With r2SCAN, we obtain for the (001) surface of Y2InN (Cmcm) (9.6 Å film) a DOS within ~0.2 eV of E_F of 0.546 states/eV per atom.

Calculations on Ca₈BiAs₃O₂ (Amm2, No. 38) with SCAN yield a harmonic average of the effective mass of holes over crystal directions of 0.323 m_e.

Calculations on LaGa₂Al₂ (I4/mmm, No. 139) with r2SCAN yield a DOS within ~0.4 eV of E_F of 0.420 states/eV per atom.

With HSE06, we obtain for a neutral nickel antisite on the gold site in Ni₂AuSn₂ (P3m1, No. 156) (30 atoms per supercell, pure elements as reference) (remark: doubtful: it includes the strain energy of another functional's geometry) a defect formation enthalpy ΔH_f of 0.15 eV.

With r2SCAN+rVV10, we obtain for a neutral arsenic self-interstitial in GaAlAs₂ (Pm, No. 6) (48 atoms per supercell, pure elements as reference) (remark: doubtful: it includes the strain energy of another functional's geometry) a defect formation enthalpy ΔH_f of 3.55 eV.

Calculations on a (11-20)-oriented LiVSe₂ surface (R3m, No. 160) (film thickness 16.8 Å) with r2SCAN yield a calculated minimum direct energy gap of 0.328 eV.

Calculations on boron on the carbon site in Ti₃ZnCN (P-3m1, No. 164) (sublattice concentration 1/8) with PBEsol yield a ΔE_sub of 1.46 eV.

In experiments on Zn2SiO4 (willemite, R-3), the band gap is 5.4 eV. With HSE06, we obtain for Zn2SiO4 (I-42m) a calculated band gap of 4.54 eV.

With r2SCAN+rVV10, we obtain for lithium on the silicon site in ZrNi₂Si₂ (I4/mmm, No. 139) (sublattice concentration 1/10) a ΔE_sub of 2.59 eV.

With vdW-DF-cx, we obtain for Ga substituting for Zn in Zn3N2 (Ia-3) (1 in 24) a calculated energy gap between occupied and unoccupied states of 0.000 eV.

Calculations on the neutral selenium vacancy (next to 2 Mo and 1 Sn) in SnMoSe₄ (Cm, No. 8) (36 atoms per supercell, pure elements as reference) with HSE06 (remark: doubtful: it includes the strain energy of another functional's geometry) yield a defect formation enthalpy ΔH_f of 0.97 eV.

Calculations on a slab cut parallel to the (10-10) plane of ScCoGe (with a thickness of about 11 Å, orientation given in the ordered crystal's own axes) with PBEsol yield a DOS within ~0.2 eV of E_F of 0.870 states/eV per atom.

With PBEsol, we obtain for arsenic on the phosphorus site in Ba₅SbP₂ (Fmmm, No. 69) (sublattice concentration 1/8) a DOS within ~0.4 eV of E_F of 0.610 states/eV per atom.

With HSE06, we obtain for IrPdCuGa (F-43m, No. 216) (remark: doubtful: it includes the strain energy of another functional's geometry) a formation energy per atom of -0.44 eV/atom.

With r2SCAN, we obtain for a (010)-oriented WMoGe₂Si₂ surface (Amm2, No. 38) (film thickness 6.9 Å) (remark: doubtful) a DOS within ~0.2 eV of E_F of 0.617 states/eV per atom.

With r2SCAN, we obtain for Sc₄BiTe₃ (Cmmm, No. 65) a Debye temperature Θ_D from the average sound velocity of 265.3 K.

With HSE06, we obtain for the (001) surface of MgY2S3 (I4/mmm) (8.2 Å film) a calculated band gap of 0.00 eV.

Calculations on iron on the manganese site (4-fold site) in Y₃Mn₃S₈ (R-3m, No. 166) (sublattice concentration 1/6) with vdW-DF2 (remark: not the ground state) yield a DOS within ~0.4 eV of E_F of 0.290 states/eV per atom, a DOS spin polarization near E_F of 10.68 %, a net μ_spin per cell of 27.3 Bohr magnetons and a largest atomic spin magnetic moment of 4.400 Bohr magnetons.

Calculations on a (010)-oriented wolframite indium niobate surface (film thickness 11.6 Å) with HSE03 yield a calculated minimum direct energy gap of 4.648 eV.

Calculations on Hf substituting for Nb in Ti3Ta4NbC4 (P3m1) (1 in 4) with PBEsol yield a DOS within ~0.4 eV of E_F of 0.694 states/eV per atom.

With DD-r2SCANH, we obtain for Sr₄PbO₅ (I4, No. 79) a calculated widest DOS gap near the Fermi level E_F of 4.610 eV and a calculated energy gap between occupied and unoccupied states of 4.610 eV.

Calculations on a (10-10)-oriented RuAl₆Si₂ surface (P-62m, No. 189) (film thickness 17.5 Å) with HSE06 yield a vacuum work function of 3.86 eV.

Calculations on the (0001) surface of AgCu2Al4 (R-3m) (15.3 Å film) with SG4 yield a calculated band gap of 0.00 eV.

With LDA, we obtain for the neutral arsenic vacancy in Zr₄Sb₂AsP (P-3m1, No. 164) (32 atoms per supercell, pure elements as reference) (remark: doubtful: it includes the strain energy of another functional's geometry) a defect formation enthalpy ΔH_f of 4.86 eV.